DFT results

| Crystal | Symmetry | System | Functional | Remark | Result |
|---|---|---|---|---|---|
| RuAl | Pm-3m | free-standing 1.12 nm thick (111) film, 13 atomic layers, both faces Al-terminated, 300 K, current along [1-21] | PBEsol + non-self-consistent spin-orbit coupling on rescaled r2SCAN geometries | not checked against measurements | ballistic electrical conductance per unit transverse length 10.5 G₀/nm; ballistic conductance per unit cross-sectional area 0.726 ×10¹⁵ S/m²; bulk-normalized ballistic conductance per area 0.542; conductivity normalised by its bulk value at the same constant τ 0.220 |
| molybdenum | No. 229 | isolated 0.67 nm thick (110) slab, 3-atomic-layer slab, ordered F adsorption on the top side at a coverage of 7.1 × 10¹⁴ atoms/cm², conduction along [001] at 300 K | PBEsol on rescaled r2SCAN geometries | not checked against measurements | ballistic electrical conductance per unit transverse length 9.53 G₀/nm; ballistic conductance per unit cross-sectional area 1.11 ×10¹⁵ S/m²; bulk-normalized ballistic conductance per area 0.848; conductivity normalised by its bulk value at the same constant τ 0.657; ballistic conductance relative to the clean film along the same crystal direction 0.717 |
| nickel monoaluminide | No. 221 | isolated 1.82 nm thick (110) slab, conduction along [1-10] at 300 K, 9 atomic planes thick | PBEsol on rescaled r2SCAN geometries | not checked against measurements | ballistic electrical conductance per unit transverse length 21.3 G₀/nm; ballistic conductance per unit cross-sectional area 0.905 ×10¹⁵ S/m²; bulk-normalized ballistic conductance per area 0.877; conductivity normalised by its bulk value at the same constant τ 0.781 |
| Ir | Fm-3m | free-standing 3.11 nm thick (111) film, 14 atomic layers, with 7.8 H atoms/nm² adsorbed in an ordered layer on the top face, 300 K, current along [1-21] | PBEsol on rescaled r2SCAN geometries | not checked against measurements | ballistic electrical conductance per unit transverse length 61.0 G₀/nm; ballistic conductance per unit cross-sectional area 1.53 ×10¹⁵ S/m²; bulk-normalized ballistic conductance per area 0.753; conductivity normalised by its bulk value at the same constant τ 0.595; ballistic conductance relative to the clean film along the same crystal direction 0.900 |